First-principles data

| Crystal | Space group | Case | Method | Remark | Surface energy [J m-2] |
|---|---|---|---|---|---|
| TiW | Cmme, No. 67 | (0 1 0) surface, 9.1 Å film | DFT (LDA) | doubtful: it includes the strain energy of another functional's geometry | 2.68 |
| Mg2Au3Bi | P4/mmm, No. 123 | (1 0 1) surface, 6.3 Å film | hybrid DFT (HSE06) | doubtful: it includes the strain energy of another functional's geometry | 0.86 |
| florenskyite (TiFeP) | - | (0 0 1) surface, 13.4 Å film | optB88-vdW | doubtful: it includes the strain energy of another functional's geometry | 2.83 |
| VMn2As | Fm-3m, No. 225 | (1 1 0) surface, 12.0 Å film | PET-OMat-S (machine-learned potential) | - | 1.73 |
| YB4 | P4/mbm, No. 127 | (1 0 1) surface, 3.5 Å film | HSE12s | doubtful: it includes the strain energy of another functional's geometry | 2.49 |
| Mg2Cd3Se2Te3 | Imm2 | (010) surface, 4.5 Å film | r2SCAN+rVV10 | doubtful: it includes the strain energy of another functional's geometry | 0.39 |
| PdAg4Sn | C2/m, No. 12 | (0 1 0) surface, 8.5 Å film | DFT (PBEsol) | - | 1.04 |
| Ti4C2PSe | P-6m2 | (11-20) surface, 8.0 Å film | DFT (r2SCAN) | - | 2.12 |